{"compound": "ε-NiIn", "space_group": "P6/mmm, #191", "method": "r²SCAN", "remark": "not checked against measurements", "area fraction of open FS sheets [%]": 99, "fraction of the total Fermi surface area in closed electron pockets [%]": 1}
{"compound": "Rh2As", "space_group": "Fm-3m", "method": "r²SCAN", "remark": "not checked against measurements", "closed hole pocket share of the Fermi surface area [%]": 100}
{"compound": "D022 VNi3", "space_group": "I4/mmm, #139", "method": "r²SCAN", "remark": "not checked against measurements", "area fraction of open FS sheets [%]": 90, "closed hole pocket share of the Fermi surface area [%]": 8, "fraction of the total Fermi surface area in closed electron pockets [%]": 2}
{"compound": "AlB2", "space_group": "P6/mmm, #191", "method": "r²SCAN", "remark": "not checked against measurements", "area fraction of open FS sheets [%]": 72, "fraction of the total Fermi surface area in closed electron pockets [%]": 27}
{"compound": "β-AuCd", "method": "r²SCAN", "remark": "not checked against measurements; the lattice has imaginary phonons at 295 K in one or more functionals", "area fraction of open FS sheets [%]": 88, "closed hole pocket share of the Fermi surface area [%]": 12}
{"compound": "YNi4Si", "space_group": "Cmmm, #65", "system": "a < b setting", "method": "r²SCAN", "remark": "not checked against measurements", "area fraction of open FS sheets [%]": 80, "fraction of the total Fermi surface area in closed electron pockets [%]": 12, "closed hole pocket share of the Fermi surface area [%]": 7}
{"compound": "orthorhombic IrSi", "method": "r²SCAN", "remark": "not checked against measurements; the lattice has imaginary phonons at 295 K in one or more functionals", "area fraction of open FS sheets [%]": 52, "closed hole pocket share of the Fermi surface area [%]": 47}
{"compound": "LiPdIn2", "space_group": "Fm-3m, #225", "method": "r²SCAN", "remark": "not checked against measurements", "area fraction of open FS sheets [%]": 91, "closed hole pocket share of the Fermi surface area [%]": 6, "fraction of the total Fermi surface area in closed electron pockets [%]": 3}
{"compound": "α-MoSi2", "method": "r²SCAN", "remark": "not checked against measurements", "fraction of the total Fermi surface area in closed electron pockets [%]": 50, "closed hole pocket share of the Fermi surface area [%]": 50}
{"compound": "SrNi3Ge2", "space_group": "P63/mmc, #194", "method": "r²SCAN", "remark": "not checked against measurements", "area fraction of open FS sheets [%]": 95, "fraction of the total Fermi surface area in closed electron pockets [%]": 5}
{"compound": "B2 NiAl", "method": "r²SCAN", "remark": "not checked against measurements", "area fraction of open FS sheets [%]": 91, "closed hole pocket share of the Fermi surface area [%]": 10}
{"compound": "γ-TiAl", "space_group": "P4/mmm", "method": "r²SCAN", "remark": "not checked against measurements", "area fraction of open FS sheets [%]": 95, "fraction of the total Fermi surface area in closed electron pockets [%]": 3, "closed hole pocket share of the Fermi surface area [%]": 2}
{"compound": "Heusler MgNi2In", "method": "r²SCAN", "remark": "not checked against measurements", "area fraction of open FS sheets [%]": 80, "closed hole pocket share of the Fermi surface area [%]": 20}
{"compound": "beta-brass (CuZn)", "method": "r²SCAN", "remark": "not checked against measurements", "area fraction of open FS sheets [%]": 85, "closed hole pocket share of the Fermi surface area [%]": 15}
{"compound": "H-phase Ti2AlN", "method": "r²SCAN", "remark": "not checked against measurements", "area fraction of open FS sheets [%]": 93, "closed hole pocket share of the Fermi surface area [%]": 7}
{"compound": "MgCu2-type Al2La", "method": "r²SCAN", "remark": "not checked against measurements", "area fraction of open FS sheets [%]": 68, "fraction of the total Fermi surface area in closed electron pockets [%]": 32, "closed hole pocket share of the Fermi surface area [%]": 1}
{"compound": "Ti5Si3", "space_group": "P63/mcm", "method": "r²SCAN", "remark": "not checked against measurements", "area fraction of open FS sheets [%]": 33, "closed hole pocket share of the Fermi surface area [%]": 55, "fraction of the total Fermi surface area in closed electron pockets [%]": 12}
{"compound": "Nb2B3", "space_group": "Cmcm", "method": "r²SCAN", "remark": "not checked against measurements", "area fraction of open FS sheets [%]": 88, "fraction of the total Fermi surface area in closed electron pockets [%]": 10, "closed hole pocket share of the Fermi surface area [%]": 2}
{"compound": "Al8Mo3", "space_group": "C2/m, #12", "method": "r²SCAN", "remark": "not checked against measurements; it has a gap in HSE06, so may be no metal", "fraction of the total Fermi surface area in closed electron pockets [%]": 50, "closed hole pocket share of the Fermi surface area [%]": 50}
{"compound": "TiAl3-type TaNi3", "method": "r²SCAN", "remark": "not checked against measurements", "area fraction of open FS sheets [%]": 92, "closed hole pocket share of the Fermi surface area [%]": 8}
{"compound": "Al2Y", "space_group": "Fd-3m", "method": "r²SCAN", "remark": "not checked against measurements", "area fraction of open FS sheets [%]": 52, "fraction of the total Fermi surface area in closed electron pockets [%]": 36, "closed hole pocket share of the Fermi surface area [%]": 11}
{"compound": "LiIrAl2", "space_group": "Fm-3m, #225", "method": "r²SCAN", "remark": "not checked against measurements", "area fraction of open FS sheets [%]": 87, "closed hole pocket share of the Fermi surface area [%]": 13}
{"compound": "Mg", "space_group": "I4/mmm, #139", "method": "r²SCAN", "remark": "not checked against measurements; in this method it relaxed into a higher symmetry; the lattice has imaginary phonons at 295 K in one or more functionals", "area fraction of open FS sheets [%]": 52, "fraction of the total Fermi surface area in closed electron pockets [%]": 48}
{"compound": "SrAg2Si2", "space_group": "I4/mmm", "method": "r²SCAN", "remark": "not checked against measurements", "area fraction of open FS sheets [%]": 100}
{"compound": "L12 MgAg3", "method": "r²SCAN", "remark": "not checked against measurements", "area fraction of open FS sheets [%]": 89, "closed hole pocket share of the Fermi surface area [%]": 11}
{"compound": "CuBe2", "space_group": "Fd-3m", "method": "r²SCAN", "remark": "not checked against measurements", "closed hole pocket share of the Fermi surface area [%]": 50, "fraction of the total Fermi surface area in closed electron pockets [%]": 51}
{"compound": "Mg2Cu", "space_group": "Fddd", "system": "with a the shortest axis and c the longest", "method": "r²SCAN", "remark": "not checked against measurements", "area fraction of open FS sheets [%]": 83, "closed hole pocket share of the Fermi surface area [%]": 6, "fraction of the total Fermi surface area in closed electron pockets [%]": 10}
{"compound": "NbPd2", "space_group": "Immm, #71", "method": "r²SCAN", "remark": "not checked against measurements", "area fraction of open FS sheets [%]": 100}
{"compound": "D022 Al3Nb", "system": "tetragonal D0_22-ordered, space group I4/mmm (No. 139)", "method": "r²SCAN", "remark": "not checked against measurements", "fraction of the total Fermi surface area in closed electron pockets [%]": 42, "closed hole pocket share of the Fermi surface area [%]": 58}
{"compound": "hexagonal close-packed Pb", "method": "r²SCAN", "remark": "not checked against measurements; the lattice has imaginary phonons at 295 K in one or more functionals", "area fraction of open FS sheets [%]": 61, "closed hole pocket share of the Fermi surface area [%]": 38}
{"compound": "CsCl-type RhBe", "method": "r²SCAN", "remark": "not checked against measurements", "closed hole pocket share of the Fermi surface area [%]": 99}
{"compound": "rocksalt ZrN", "space_group": "Fm-3m, #225", "method": "r²SCAN", "remark": "not checked against measurements", "area fraction of open FS sheets [%]": 91, "fraction of the total Fermi surface area in closed electron pockets [%]": 9}